Calculated properties

the (314̄0)-plane 180° domain wall of wz-CuBr (IDB* wall with one kink per 3.5 unit cells, moving by kink propagation, -3% biaxial strain in the basal plane) was studied in DFT-r2SCAN (remark: not checked against measurements), where its wall energy equals -32 mJ/m², its barrier for the whole wall to move one step equals 30.8 mJ/m² and its change in polarization across the wall equals 67.6 μC/cm².

the (112̄0)-plane 180° domain wall of wz-Al₀.₇₅₀Y₀.₂₅₀N (armchair domain wall, single random-alloy snapshot (240 sites)) was studied in PBEsol on r²SCAN+rVV10 geometries (remark: not checked against measurements), where its wall energy equals 218 mJ/m².

the (314̄0)-plane 180° domain wall of wz-ZnS (IDB* wall with one kink per 3.5 unit cells, moving by kink propagation, -2% biaxial strain in the basal plane) was studied in r²SCAN+rVV10 (remark: not checked against measurements), where its wall energy equals 223.8 mJ/m², its barrier for the whole wall to move one step equals 75.0 mJ/m², its field that removes the barrier for the whole wall to move at 0 K equals 25 MV/cm and its change in polarization across the wall equals 136.1 μC/cm².

the (112̄0) 180° domain boundary of R3c LiTaO₃ (the Y wall) was studied in DFT-PBEsol (remark: not checked against measurements), where its wall energy equals 68.8 mJ/m², its barrier for the whole wall to move one step equals 21.6 mJ/m² and its change in polarization across the wall equals 117.2 μC/cm².

Within HSE06 on r²SCAN+rVV10 geometries, the 180° domain wall on (10-10) in wurtzite ZnO (the zigzag inversion boundary IDB*, at +1% biaxial strain across the polar axis) (remark: not checked against measurements) is found to have a wall energy of 136.3 mJ/m² and a barrier for the whole wall to move one step of 201.8 mJ/m².

the (010) 180° domain wall in orthorhombic Pca21 ZrO₂ (Pbca-like wall (tetragonal pattern reversed, polar layers in register), -1% biaxial strain across the polar axis) was studied in DFT-r2SCAN (remark: not checked against measurements), where its wall energy equals -31.8 mJ/m², its barrier for the whole wall to move one step (with oxygen staying in its cation tetrahedron) equals 428.2 mJ/m² and its change in polarization across the wall (with oxygen staying in its cation tetrahedron) equals 110.6 μC/cm².

Within HSE06 on r²SCAN+rVV10 geometries, the 180° domain wall on (10-10) in wurtzite Ga0.917Y0.083N (the zigzag inversion boundary IDB*, one random arrangement of 216 sites) (remark: not checked against measurements) is found to have a wall energy of 234 mJ/m² and a mean barrier for the wall to move one step, held flat of 521 mJ/m².

Within PBEsol on r²SCAN+rVV10 geometries, the (213̄0)-plane 180° domain wall of wz-Ga₀.₈₁₅Sc₀.₁₈₅N (IDB* model, kink interval 2½ cells, step mechanism: kink motion, random configurations: 1, sites: 216) (remark: not checked against measurements) is found to have a wall energy of 269 mJ/m².

the (101̄0)-plane 180° domain wall of wz-Al₀.₉₂₆Ca₀.₀₃₇Si₀.₀₃₇N (inversion boundary IDB* with zigzag structure, one sample of random alloy disorder on 216 sites) was studied in r²SCAN on r²SCAN+rVV10 geometries (remark: not checked against measurements), where its wall energy equals 221 mJ/m² and its mean barrier for the wall to move one step, held flat equals 541 mJ/m².

the (010) 180° domain wall in orthorhombic Pca21 HfO₂ (tetragonal pattern retained, half-cell shift of the polar layers, ε_a = +3% and ε_b = 0% normal to the polar axis) was studied in HSE06 on r²SCAN+rVV10 geometries (remark: not checked against measurements), where its wall energy equals 173.6 mJ/m² and its barrier for the whole wall to move one step (with oxygen staying in its cation tetrahedron) equals 58.7 mJ/m².

Within r²SCAN+rVV10, the (101̄0)-plane 180° domain wall of wz-Al₀.₉₅₄Sc₀.₀₄₆N (inversion boundary IDB* with zigzag structure, one sample of random alloy disorder on 216 sites) (remark: not checked against measurements) is found to have a wall energy of 234 mJ/m² and a mean barrier for the wall to move one step, held flat of 524 mJ/m².

Within DFT-r2SCAN, the (112̄0)-plane 180° domain wall of wz-GaN (armchair polarity-inversion boundary at +1% biaxial strain across the c axis) (remark: not checked against measurements) is found to have a wall energy of 352.4 mJ/m², a barrier for the whole wall to move one step of 293.5 mJ/m² and a change in polarization across the wall of 259.6 μC/cm².